Sc2VAlO6 (R3), Zn substituting for Al, 1 in 4 by r2SCAN+rVV10 → M_tot per cell 7 Bohr magnetons, largest atomic spin magnetic moment 1.577 Bohr magnetons
Mo1 O4 Zr1 (No. 65) by DFT (PBEsol) → compression modulus 226 GPa
Sb1 Y1 Zr1 (No. 139) by r2SCAN-L → N(E) within ~0.4 eV of EF 0.961 states/eV per atom
Rh3 Ti1 (No. 194), Au_Rh defect, 1 in every 18 substituted by r2SCAN+rVV10 → N(E) within ~0.4 eV of EF 0.802 states/eV per atom
C4 Hf1 Ta1 W2 (No. 2) by r2SCAN meta-GGA → a 3.138 angstrom, cell parameter along the b axis 5.431 angstrom, cell length c 5.491 angstrom, density 14.56 g/cm³, mean nearest-neighbour distance 2.182 angstrom, Hf–neighbour distance averaged over the 6 closest atoms 2.262 angstrom
Ba2 O4 Ta1 (No. 139), (001) slab, film thickness 6.6 Å by HISS (remark: doubtful: it includes the strain energy of another functional's geometry) → E_surf 0.3 J/m^2
Ag1 C2 K1 (No. 123) by r2SCAN meta-GGA → computed minimum direct band gap 2.765 eV
P2 Si1, Ge_P defect (site 2 of 4) in a sheet, 1 in every 32 substituted by PBEsol+D3 → conduction band minimum below the vacuum level 5.3 eV
MgCdSSe (P4/mmm), (110) surface, 8.2 Å film by HSE06 hybrid DFT → computed band-gap energy 0.7 eV
Au5 Zn2 (No. 15), (001) slab, film thickness 11.0 Å by HSE12 → computed band-gap energy 0.0 eV
Pb2 Sr1 Te3 (No. 164) by HSE06 hybrid DFT → computed maximum gap around the Fermi energy 1.714 eV, computed electronic gap between occupied and empty levels 1.714 eV
Au1 In1 Pd2 Sc4 (No. 166) by WC → N(E) within ~0.2 eV of EF 0.763 states/eV per atom